DFT results

* Hf2Pt2Co2ZnGa [P-4m2], +1.5% uniaxial strain along [110]: TM density of states within about 0.2 eV of the Fermi level 0.282 states/eV per atom, spin polarisation near the Fermi level 73.40 %, largest spin moment on one atom 1.369 μB
* americium oxybromide (AmOBr), 2D sheet: LDA+U+SOC electron affinity 4.33 eV
* CuCl2 [P21/c]: optPBE-vdW magnetic moment 0.33 μB/atom
* KTaO2 [No. 194]: MACE-MPA-0 (machine-learned potential) bulk modulus 138 GPa
* Ba2ZnAl [No. 44], -0.75% biaxial strain in the (100) plane: r2SCAN meta-GGA (remark: doubtful: the k-mesh, or the interpolation on it, may be too coarse) shortest distance from Zn to its first shell of neighbours 2.562 Å, longest distance from Zn to its first shell of neighbours 2.562 Å, strain normal to the (100) plane 0.373 %
* Na2ZnBr2I2 [P1]: DFT (PBEsol) static dielectric constant 5.1
* InSb5Te9 [P3m1]: r²SCAN+D3(BJ) formation energy -0.17 eV/atom
* MgCu2SiS2TeSe [No. 9]: DFT (PBEsol) volume 21.4 Å³/atom
* ordered Hf0.2Ti0.8N [No. 71], -0.5% uniaxial strain along [010]: DFT (PBEsol) density of states within about 0.2 eV of the Fermi level 0.396 states/eV per atom, energy relative to the unstrained cell 0.482 meV/atom, uniaxial stress, positive in tension -3.160 GPa
* WSnPtS6 [No. 156]: r²SCAN+rVV10 volume 20.1 Å³/atom
* TiPdGe [P-62m], +2.4% uniaxial strain along [0001]: SevenNet-l3i5 (machine-learned potential) energy relative to the unstrained cell 1.706 meV/atom, uniaxial stress, positive in tension 1.551 GPa
* In4N3P [No. 8]: GFN1-xTB (tight binding) volume 19.6 Å³/atom